Calculated properties

Task: estimate the HSE06 result for La3Au3BiSbPH3 [R3].
Answer: crystal density 9.398 g/cc, mean NN distance 2.198 Å, length of lattice vector a 7.767 Å, c lattice constant 13.92 Å, avg. distance from Bi to its 3 NNs 2.924 Å and avg. distance from P to its 3 NNs 2.438 Å

Q: What does r2SCAN give for LaTiNi2 [Amm2]?
A: The ΔE<sub>f</sub> is -0.13 eV atom⁻¹.